DFT results

Crystal & System & Functional & Remark & Result \\
\hline
shorted capacitor of polar (Pca21) Hf0.5Zr0.5O2 (001) on Ti-ended TiN(111) and under Pd(111) & 8 cation planes thick, ordered alloy, rock-salt TiN and fcc Pd strained to fit the film, abrupt single-domain model, polarization counted from cubic fluorite, at the top electrode & PBEsol on r2SCAN+rVV10 geometries & the same calculation in r2SCAN+rVV10 missed its lab check; the top electrode is strained by up to 5.4%; includes any change in the interface's bonding & n-type SBH difference between polarization states (away from minus toward the electrode) -1.21 eV \\
FE Hf$_{0.5}$Zr$_{0.5}$O$_2$(111) (Pca2_1) between (111)-oriented iridium plates with no voltage across them & 6 cation planes thick, ordered alloy, fcc Ir strained to fit the film, abrupt single-domain model, polarization counted from cubic fluorite, with 1/2 N added for each outermost cation at its top interface, at the bottom electrode & PBEsol with a finer k-mesh on r2SCAN+rVV10 geometries & the same calculation in r2SCAN+rVV10 missed its lab check; includes any change in the interface's bonding & n-type SBH difference between polarization states (away from minus toward the electrode) -0.15 eV \\
(001)-oriented polar orthorhombic ZrO$_2$ (space group Pca2_1) between short-circuited titanium-terminated TiN(111) electrodes & 8 cation planes thick, rock-salt TiN strained to fit the film, abrupt single-domain model, polarization counted from cubic fluorite, with 1/2 O removed for each outermost cation at its top interface, at the top electrode & TASK on r2SCAN+rVV10 geometries & the same calculation in r2SCAN+rVV10 missed its lab check; a band edge is near the Fermi level in r2SCAN+rVV10, so carriers may spill into the film; electrons in the film probably pin an interface's barrier; includes any change in the interface's bonding & n-type SBH difference between polarization states (away from minus toward the electrode) 0.90 eV \\
Ru/o-HfO$_2$/Ru stack in short circuit ((111)-oriented Pca2_1 film, (0001)-oriented metal) & 6 cation planes thick, hcp Ru strained to fit the film, abrupt single-domain model, polarization counted from cubic fluorite, with 1 O added for each outermost cation at its top interface, at the bottom electrode & RPBE on r2SCAN+rVV10 geometries & the same calculation in r2SCAN+rVV10 missed its lab check; includes any change in the interface's bonding & n-type SBH difference between polarization states (away from minus toward the electrode) -0.13 eV \\
a shorted capacitor of wurtzite AlN (0001) between Ag(001) electrodes & 8 cation planes thick, fcc Ag strained to fit the film, abrupt single-domain model & r2SCAN+rVV10 & this method missed its lab check; the electrode is strained by up to 7.0%; an electrode reconstructed; includes any change in the interface's bonding & n-type SBH difference between polarization states (away from minus toward the electrode) 1.50 eV; effective screening length of the metal–ferroelectric interface 0.052 Å \\
short-circuited Au(001)/PbZr$_{0.5}$Ti$_{0.5}$O$_3$(001)/Au(001) capacitor with a tetragonal P4mm film & 16 cation planes thick, ending in (Zr,Ti)O2 below and PbO above, ordered alloy, fcc Au strained to fit the film, abrupt single-domain model, at the bottom electrode & LDA on r2SCAN+rVV10 geometries & the same calculation in r2SCAN+rVV10 missed its lab check; sensitive to the k-mesh; includes any change in the interface's bonding & n-type SBH difference between polarization states (away from minus toward the electrode) 1.18 eV \\
a shorted capacitor of wurtzite Al0.67Sc0.33N (0001) between Ti-ended TiN(111) electrodes & 8 cation planes thick, ordered alloy with zigzag chains of the rarer cation, rock-salt TiN strained to fit the film, abrupt single-domain model, with Nb in place of the metal of the electrode's first plane at its top interface, at the top electrode & PBEsol with a finer k-mesh on r2SCAN+rVV10 geometries & the same calculation in r2SCAN+rVV10 missed its lab check; the electrode is strained by up to 5.6%; includes any change in the interface's bonding & n-type SBH difference between polarization states (away from minus toward the electrode) -0.85 eV \\
metal-ferroelectric-metal stack of (001)-oriented Pca2_1 Hf$_{0.5}$Zr$_{0.5}$O$_2$ and Si-terminated CoSi$_2$(001) at zero bias & 8 cation planes thick, ordered alloy, fluorite-type CoSi2 strained to fit the film, abrupt single-domain model, polarization counted from cubic fluorite, with 1 O added for each outermost cation at its top interface, at the top electrode & PBEsol on r2SCAN+rVV10 geometries & the same calculation in r2SCAN+rVV10 missed its lab check; the electrode is strained by up to 5.1%; an electrode reconstructed; includes any change in the interface's bonding & n-type SBH difference between polarization states (away from minus toward the electrode) 0.23 eV \\
shorted capacitor of tetragonal (P4mm) PbZr0.5Ti0.5O3 (001) between Ru(0001) electrodes & 11 cation planes thick, ending in (Zr,Ti)O2, ordered alloy, hcp Ru strained to fit the film, abrupt single-domain model & RPBE on r2SCAN+rVV10 geometries & the same calculation in r2SCAN+rVV10 missed its lab check; includes any change in the interface's bonding & n-type SBH difference between polarization states (away from minus toward the electrode) 0.27 eV \\
Ru/o-ZrO$_2$/Ru stack in short circuit ((111)-oriented Pca2_1 film, (0001)-oriented metal) & 6 cation planes thick, hcp Ru strained to fit the film, abrupt single-domain model, polarization counted from cubic fluorite, with 1/2 O removed and 1/2 N added for each outermost cation at its top interface, at the bottom electrode & LDA on r2SCAN+rVV10 geometries & the same calculation in r2SCAN+rVV10 missed its lab check; includes any change in the interface's bonding & n-type SBH difference between polarization states (away from minus toward the electrode) -0.24 eV \\
FE Hf$_{0.5}$Zr$_{0.5}$O$_2$(111) (Pca2_1) between (111)-oriented platinum plates with no voltage across them & 6 cation planes thick, ordered alloy, fcc Pt strained to fit the film, abrupt single-domain model, polarization counted from cubic fluorite, with 1/2 O removed and 1/2 N added for each outermost cation at its top interface, at the bottom electrode & RPBE on r2SCAN+rVV10 geometries & the same calculation in r2SCAN+rVV10 missed its lab check; an electrode reconstructed; includes any change in the interface's bonding & n-type SBH difference between polarization states (away from minus toward the electrode) 0.06 eV \\
(001)-oriented polar orthorhombic HfO$_2$ (space group Pca2_1) between short-circuited vanadium-terminated VN(111) electrodes & 8 cation planes thick, rock-salt VN strained to fit the film, abrupt single-domain model, polarization counted from cubic fluorite & LDA on r2SCAN+rVV10 geometries & the same calculation in r2SCAN+rVV10 missed its lab check; includes any change in the interface's bonding & n-type SBH difference between polarization states (away from minus toward the electrode) -0.50 eV \\
a shorted capacitor of wurtzite Al0.67Sc0.33N (0001) between Mo(110) electrodes & 8 cation planes thick, ordered alloy with zigzag chains of the rarer cation, bcc Mo strained to fit the film, abrupt single-domain model, with 1 N removed and 1 O added for each outermost cation at its top interface, at the bottom electrode & RPBE on r2SCAN+rVV10 geometries & the same calculation in r2SCAN+rVV10 missed its lab check; includes any change in the interface's bonding & n-type SBH difference between polarization states (away from minus toward the electrode) -0.57 eV \\
a shorted capacitor of polar (Pca21) Hf0.5Zr0.5O2 (001) between Mo(110) electrodes & 8 cation planes thick, ordered alloy, bcc Mo strained to fit the film, abrupt single-domain model, polarization counted from cubic fluorite, with W in place of all the outermost cations and 1 O added for each outermost cation at its top interface, at the bottom electrode & LDA on r2SCAN+rVV10 geometries & the same calculation in r2SCAN+rVV10 missed its lab check; includes any change in the interface's bonding & n-type SBH difference between polarization states (away from minus toward the electrode) 0.14 eV \\
(0001)-oriented wurtzite Zn$_{0.67}$Mg$_{0.33}$O between shorted (110)-oriented tantalum electrodes & 8 cation planes thick, ordered alloy with zigzag chains of the rarer cation, bcc Ta strained to fit the film, single domain & PBEsol with a finer k-mesh on r2SCAN+rVV10 geometries & the same calculation in r2SCAN+rVV10 missed its lab check; an interface reacted; carriers spilled into the film in r2SCAN+rVV10, so barriers and fields reflect a pinned band edge, not the interface; includes any change in the interface's bonding & n-type SBH difference between polarization states (away from minus toward the electrode) -0.05 eV \\
W/o-Hf$_{0.5}$Zr$_{0.5}$O$_2$/W stack in short circuit ((001)-oriented Pca2_1 film, (110)-oriented metal) & 8 cation planes thick, ordered alloy, at -2% biaxial strain, bcc W strained to fit the film, abrupt single-domain model, polarization counted from cubic fluorite & PBEsol with a finer k-mesh on r2SCAN+rVV10 geometries & the same calculation in r2SCAN+rVV10 missed its lab check; includes any change in the interface's bonding & n-type SBH difference between polarization states (away from minus toward the electrode) -0.34 eV \\
shorted MFM stack of RuAl(110)/o-ZrO$_2$(001) (Pca21)/RuAl(110) & 8 cation planes thick, CsCl-type RuAl strained to fit the film, abrupt single-domain model, polarization counted from cubic fluorite & r2SCAN+rVV10 & this method missed its lab check; includes any change in the interface's bonding & n-type SBH difference between polarization states (away from minus toward the electrode) -0.40 eV; effective screening length of the metal–ferroelectric interface -0.030 Å \\
(0001)-oriented wurtzite Al$_{0.67}$Sc$_{0.33}$N between shorted (110)-oriented tungsten electrodes & 8 cation planes thick, ordered alloy with zigzag chains of the rarer cation, bcc W strained to fit the film, abrupt single-domain model, with 1 N added for each outermost cation at its top interface, at the top electrode & TASK on r2SCAN+rVV10 geometries & the same calculation in r2SCAN+rVV10 missed its lab check; an electrode reconstructed; includes any change in the interface's bonding & n-type SBH difference between polarization states (away from minus toward the electrode) 0.58 eV \\
a shorted capacitor of polar (Pca21) ZrO2 (001) between Ti-ended TiC(111) electrodes & 8 cation planes thick, rock-salt TiC strained to fit the film, abrupt single-domain model, polarization counted from cubic fluorite & RPBE on r2SCAN+rVV10 geometries & the same calculation in r2SCAN+rVV10 missed its lab check; includes any change in the interface's bonding & n-type SBH difference between polarization states (away from minus toward the electrode) 0.12 eV \\
wurtzite Al$_{0.86}$B$_{0.14}$N(0001) capacitor with W-terminated WN(0001) electrodes under short-circuit boundary conditions & 8 cation planes thick, ordered alloy with zigzag chains of the rarer cation, NiAs-type WN strained to fit the film, single domain & PBEsol on r2SCAN+rVV10 geometries & the same calculation in r2SCAN+rVV10 missed its lab check; the electrode is strained by up to 5.5%; an interface reacted; includes any change in the interface's bonding & n-type SBH difference between polarization states (away from minus toward the electrode) -0.28 eV \\
(001)-oriented polar orthorhombic Hf$_{0.5}$Zr$_{0.5}$O$_2$ (space group Pca2_1) between short-circuited tantalum-terminated TaN(111) electrodes & 8 cation planes thick, ordered alloy, rock-salt TaN strained to fit the film, abrupt single-domain model, polarization counted from cubic fluorite, with 1/2 O added for each outermost cation at its top interface, at the top electrode & PBEsol on r2SCAN+rVV10 geometries & the same calculation in r2SCAN+rVV10 missed its lab check; an electrode reconstructed; includes any change in the interface's bonding & n-type SBH difference between polarization states (away from minus toward the electrode) -0.39 eV \\
(0001)-oriented wurtzite Ga$_{0.67}$Sc$_{0.33}$N between shorted (111)-oriented copper electrodes & 8 cation planes thick, ordered alloy with zigzag chains of the rarer cation, fcc Cu strained to fit the film, abrupt single-domain model & LDA on r2SCAN+rVV10 geometries & the same calculation in r2SCAN+rVV10 missed its lab check; includes any change in the interface's bonding & n-type SBH difference between polarization states (away from minus toward the electrode) 0.01 eV \\